Simulation summary

Sn2Se in P6_3/mmc | r2SCAN+SOC | average volume per atom 27 Å3/atom
Tl2ZnF4 in I4/mmm | r²SCAN | average volume per atom 17 Å3/atom